Calculated properties

According to HSE, Ge on Si's site next to a vacancy of Si in beta-Si3N4 in P63/m (charge -1, spin 1/2, about C1 symmetry, nucleus: N with 3 Si at 1.74 to 1.75 Å, 2.6 Å from the atom with the most spin) has a ¹⁴N isotropic hyperfine coupling constant of 11.3 MHz, an axial part b of the ¹⁴N hyperfine interaction (A∥ = a_iso + 2b) of 5.18 MHz, a ¹⁴N NQCC of -1.92 MHz, a nuclear quadrupole coupling asymmetry η of 0.19, a Voronoi spin population of the atom of 0.091 electrons and a net s-electron spin within the atom's projector augmented-wave sphere of 0.005 electrons.
According to PBEsol on HSE06 geometries, a missing nitrogen atom complexed with iron at the gallium position (VN–FeGa) in alpha-GaN (charge +3, spin 5/2, about C3v symmetry, nucleus: N with 4 Ga at 1.99 to 2.08 Å and 1 Fe at 2.33 Å, 2.33 Å from the atom with the most spin) has a ¹⁴N isotropic hyperfine coupling constant of 5.73 MHz, an axial part b of the ¹⁴N hyperfine interaction (A∥ = a_iso + 2b) of 1.16 MHz, a ¹⁴N NQCC of 1.01 MHz and a Voronoi spin population of the atom of 0.143 electrons.